formula; system; functional; remark; result
Ti(0001) (A3)/Ir(111) (A1) heterojunction; written bottom/top, 13:16 surface unit cells matched, mismatch strain up to 1.4%, each crystal twisted by 14° from the previous one (close-packed rows); DFT (PBEsol); "the same calculation in r2SCAN missed its lab check; an idealized interface"; work of adhesion (between the lower Ti and the upper Ir) 5.81 J/m²
bcc Mo(110) / Mo-terminated W5Si3-type Mo5Si3(110) junction; written bottom/top, 18:4 surface unit cells matched, mismatch strain up to 1.8%, each crystal twisted by 7° from the previous one (close-packed rows); r2SCAN meta-GGA; "this method missed its lab check; an idealized interface"; work of adhesion (between the lower Mo and the upper Mo5Si3) 4.46 J/m²
fcc-Rh(111)/bcc-Ta(110) (2 ML)/fcc-Rh(111) junction; bottom-to-top order, 11:9:11 commensurate interface supercell (surface cells per layer), max. strain 0.4%, layer-to-layer twist of close-packed rows 5°, then 5°, top and bottom electrodes aligned; RPBE; "the same calculation in r2SCAN missed its lab check; an idealized interface"; work of adhesion (between the Ta and the upper Rh) 4.86 J/m²
the fcc Ir(111) / D513 Ni2Al3(11-20) junction; listed from the bottom up, matched at 11:2 surface cells, strained by up to 2.6%, each crystal's close-packed rows turned from the last one's by 2°; RPBE; "the same calculation in r2SCAN missed its lab check; an idealized interface"; work of adhesion (between the lower Ir and the upper Ni2Al3) 3.55 J/m²
W(110)/NiAl(110) interface (bcc W, CsCl-type NiAl); written bottom/top, 6:4 surface unit cells matched, mismatch strain up to 2.2%, each crystal twisted by 16° from the previous one (close-packed rows); r2SCAN meta-GGA; "this method missed its lab check; an idealized interface"; work of adhesion (between the lower W and the upper NiAl) 4.01 J/m²
(110)-oriented all-bcc Mo/Nb/Mo sandwich with a spacer of 4 Nb monolayers; ordered bottom → top, strained ≤3.1%, close-packed directions in parallel; DFT (PBEsol); "the same calculation in r2SCAN missed its lab check; an idealized interface"; work of adhesion (between the Nb and the upper Mo) 5.74 J/m²
the fcc Ir(111) / 7 atomic planes of bcc Mo(110) / fcc Ir(111) junction; listed from the bottom up, matched at 15:14:15 surface cells, strained by up to 1.4%, each crystal's close-packed rows turned from the last one's by 11° then 11°, the two leads aligned; DFT (PBEsol); "the same calculation in r2SCAN missed its lab check; an idealized interface"; work of adhesion (between the Mo and the upper Ir) 5.43 J/m²
CsCl-type IrAl(110) on both sides of 7 atomic planes of Ta-terminated rock-salt TaN(111); stack listed bottom to top, 8:12:8 surface unit cells, maximum strain 3.2%, twist between close-packed rows of successive crystals 7° then 7°; r2SCAN meta-GGA; "this method missed its lab check; an idealized interface; a layer is distorted or partly rebuilt"; work of adhesion (between the TaN and the upper IrAl) 4.50 J/m²
bcc W(110) / Pd3Si-terminated Fe2P-type Pd2Si(0001) junction; written bottom/top, 21:4 surface unit cells matched, mismatch strain up to 1.9%, each crystal twisted by 14° from the previous one (close-packed rows); r2SCAN meta-GGA; "this method missed its lab check; an idealized interface"; work of adhesion (between the lower W and the upper Pd2Si) 3.67 J/m²
the N-terminated rock-salt TiN(111) / C54 TiSi2(001) junction; listed from the bottom up, matched at 7:3 surface cells, strained by up to 2.3%, each crystal's close-packed rows turned from the last one's by 18°, with a the shortest axis and c the longest; r2SCAN meta-GGA; "this method missed its lab check; an idealized interface; it has moments that may be an artifact; a lower structure may exist"; work of adhesion (between the lower TiN and the upper TiSi2) 2.70 J/m²
N-terminated rock-salt TiN(111) / hcp Ru(0001) junction; written bottom/top, 7:9 surface unit cells matched, mismatch strain up to 1.2%, each crystal twisted by 19° from the previous one (close-packed rows); DFT (PBEsol); "the same calculation in r2SCAN missed its lab check; an idealized interface"; work of adhesion (between the lower TiN and the upper Ru) 3.19 J/m²
coincidence interface of Si-terminated NiSi2(111) with O-terminated α-quartz SiO2(0001); domain-matched at 7:4 surface unit cells, 19.1° twist, SiO2 carrying strains of 2.4% and 2.4%; DFT (PBEsol); "the same calculation in r2SCAN missed its lab check; an idealized interface; a lower structure may exist; the partner has distorted; the bare oxygen-rich face may have a lower form"; "work of adhesion 4.69 J/m²; work of separation (each face keeping its interfacial atoms) 5.27 J/m²"
the coincidence interface of Cu(111) with Si-terminated 3C-SiC(111); matched at 13:9 surface cells, rotated by 13.9°, SiC strained by -1.4% and -1.4%; r2SCAN meta-GGA; "this method missed its lab check; an idealized interface; its electronic or magnetic state is unsure"; work of adhesion 3.30 J/m²
the hcp Ru(0001) / CsCl-type RuSi(110) junction; listed from the bottom up, matched at 15:8 surface cells, strained by up to 0.8%, close-packed rows parallel; DFT (PBEsol); "the same calculation in r2SCAN missed its lab check; an idealized interface"; work of adhesion (between the lower Ru and the upper RuSi) 4.42 J/m²
bcc Mo(110) / W-terminated W5Si3-type W5Si3(110) junction; written bottom/top, 18:4 surface unit cells matched, mismatch strain up to 2.3%, each crystal twisted by 7° from the previous one (close-packed rows); DFT (PBEsol); "the same calculation in r2SCAN missed its lab check; an idealized interface"; work of adhesion (between the lower Mo and the upper W5Si3) 4.95 J/m²
the bcc W(110) / 4 atomic planes of W2N (fcc metal with ordered N in half of its octahedral holes)(001) / bcc W(110) junction; listed from the bottom up, matched at 8:3:8 surface cells, strained by up to 3%, each crystal's close-packed rows turned from the last one's by 8° then 8°; r2SCAN meta-GGA; "this method missed its lab check; an idealized interface; a layer is distorted or partly rebuilt; a lower structure may exist"; work of adhesion (between the W2N and the upper W) 5.08 J/m²
TiN(111)/Rh(111) contact (N-terminated rock-salt TiN, fcc Rh); written bottom/top, 7:9 surface unit cells matched, mismatch strain up to 0.9%, each crystal twisted by 19° from the previous one (close-packed rows); RPBE; "the same calculation in r2SCAN missed its lab check; an idealized interface"; work of adhesion (between the lower TiN and the upper Rh) 1.25 J/m²
coincidence interface of tetragonal MoSi2(110) with Ti-terminated TiN(111); domain-matched at 4:9 surface unit cells, 0.1° twist, TiN carrying strains of 0.9% and 0.6%; RPBE; "the same calculation in r2SCAN missed its lab check; an idealized interface"; work of adhesion 3.77 J/m²
Mo(110)/Ru2Al3(110) interface (bcc Mo, Os2Al3-type Ru2Al3); written bottom/top, 13:3 surface unit cells matched, mismatch strain up to 2.3%, each crystal twisted by 1° from the previous one (close-packed rows); DFT (PBEsol); "the same calculation in r2SCAN missed its lab check; an idealized interface"; work of adhesion (between the lower Mo and the upper Ru2Al3) 4.35 J/m²
the hcp Ti(0001) / bcc Mo(110) junction; the lowest in energy of 3 small samples, listed from the bottom up, matched at 14:15 surface cells, strained by up to 0.7%, close-packed rows parallel, with about 50% of the atoms exchanged at random between the two interfacial planes; r2SCAN meta-GGA; "this method missed its lab check; the mixing is imposed, and needn't be stable"; work of adhesion (between the lower Ti and the upper Mo, including the energy of unmixing) 5.29 J/m²
bcc W(110) / 6 atomic planes of Ta-terminated anti-CdI2-type Ta2N(0001) / bcc W(110) junction; bottom → top, 9:8:9 surface cells, ε_max = 2.1%, close-packed rows ∥; RPBE; "the same calculation in r2SCAN missed its lab check; an idealized interface"; work of adhesion (between the Ta2N and the upper W) 5.45 J/m²
N-terminated rock-salt TaN(111) / bcc Mo(110) junction; written bottom/top, 5:6 surface unit cells matched, mismatch strain up to 0.7%, each crystal twisted by 19° from the previous one (close-packed rows); DFT (PBEsol); "the same calculation in r2SCAN missed its lab check; an idealized interface"; work of adhesion (between the lower TaN and the upper Mo) 3.07 J/m²
Al-terminated θ-CuAl2(110) / 2 atomic planes of rock-salt TiN(001) / Al-terminated θ-CuAl2(110) junction; stack listed bottom to top, 5:12:5 surface unit cells, maximum strain 2.8%, twist between close-packed rows of successive crystals 16° then 16°; DFT (PBEsol); "the same calculation in r2SCAN missed its lab check; an idealized interface"; work of adhesion (between the TiN and the upper CuAl2) 1.24 J/m²
the hcp Ru(0001) / 4 atomic planes of fcc Al(111) / hcp Ru(0001) junction; listed from the bottom up, strained by up to 2.8%, close-packed rows parallel; r2SCAN meta-GGA; "this method missed its lab check; an idealized interface"; work of adhesion (between the Al and the upper Ru) 4.83 J/m²
fcc Ir(111) / Mo-terminated A15 Mo3Al(001) junction; written bottom/top, 15:4 surface unit cells matched, mismatch strain up to 1.5%, each crystal twisted by 14° from the previous one (close-packed rows); r2SCAN meta-GGA; "this method missed its lab check; an idealized interface; it has moments that may be an artifact"; work of adhesion (between the lower Ir and the upper Mo3Al) 5.25 J/m²
hcp Ru(0001) / one sheet of 2H-TaS2 / hcp Ru(0001) junction; listed bottom to top, matched 13:9:13 in surface cells, largest strain 1.3%, twist angles 14° then 14° between close-packed rows of neighbouring layers, using the sheet's zigzag rows; vdW-DF-cx; "the same calculation in r2SCAN missed its lab check; an idealized interface"; work of adhesion (between the 2H-TaS2 and the upper Ru) 2.12 J/m²
B20 CoSi(001) / one sheet of graphene / B20 CoSi(001) junction; listed bottom to top, matched 4:15:4 in surface cells, largest strain 1.5%, twist angles 7° then 7° between close-packed rows of neighbouring layers, using the sheet's zigzag rows; vdW-DF-cx; "the same calculation in r2SCAN missed its lab check; an idealized interface; a lower structure may exist"; work of adhesion (between the graphene and the upper CoSi) 0.48 J/m²
the rock-salt TiC(001) / hcp Ru(0001) junction; listed from the bottom up, matched at 10:15 surface cells, strained by up to 1.3%, each crystal's close-packed rows turned from the last one's by 4°; DFT (PBEsol); "the same calculation in r2SCAN missed its lab check; an idealized interface"; work of adhesion (between the lower TiC and the upper Ru) 3.56 J/m²
the W-terminated WC-type WC(0001) / bcc Mo(110) junction; listed from the bottom up, matched at 14:15 surface cells, strained by up to 1.1%, close-packed rows parallel; DFT (PBEsol); "the same calculation in r2SCAN missed its lab check; an idealized interface"; work of adhesion (between the lower WC and the upper Mo) 5.71 J/m²
CsCl-type IrAl(110) / 4 atomic planes of bcc Ta(110) / CsCl-type IrAl(110) junction; stack listed bottom to top, 4:6:4 surface unit cells, maximum strain 3.1%, twist between close-packed rows of successive crystals 16° then 16°; r2SCAN meta-GGA; "this method missed its lab check; an idealized interface"; work of adhesion (between the Ta and the upper IrAl) 4.27 J/m²
the bcc W(110) / C11b MoSi2(110) junction; listed from the bottom up, matched at 10:4 surface cells, strained by up to 0.6%, each crystal's close-packed rows turned from the last one's by 4°; DFT (PBEsol); "the same calculation in r2SCAN missed its lab check; an idealized interface"; work of adhesion (between the lower W and the upper MoSi2) 4.78 J/m²
CsCl-type RuAl(110) / CsCl-type IrAl(110) junction; ordered bottom → top, strained ≤0.2%, close-packed directions in parallel; DFT (PBEsol); "the same calculation in r2SCAN missed its lab check; an idealized interface"; work of adhesion (between the lower RuAl and the upper IrAl) 5.04 J/m²